Simulation summary

With PBEsol (partly with r²SCAN force constants) + T-matrix and Boltzmann transport, we obtain for zinc on the carbon site (Zn_C) in zinc-blende silicon carbide (charge state +1, 3 unpaired electrons, free-carrier scattering neglected, defect concentration 1 × 10²⁰ cm⁻³) (remark: the same calculation in r2SCAN missed its lab check on dopants that give free carriers; leaves out scattering by the defect's spin or reorientation; from a small supercell, whose images affect the defect strongly) an average phonon-defect scattering rate at 2 THz due to the mass difference only of 0.31 ns⁻¹, an average phonon-defect scattering rate at 3 THz due to the mass difference only of 2.1 ns⁻¹, an average phonon-defect scattering rate at 4 THz due to the mass difference only of 9.9 ns⁻¹, an average phonon-defect scattering rate at 6 THz due to the mass difference only of 150 ns⁻¹, an average phonon-defect scattering rate at 8 THz due to the mass difference only of 95 ns⁻¹ and an average phonon-defect scattering rate at 12 THz due to the mass difference only of 59 ns⁻¹.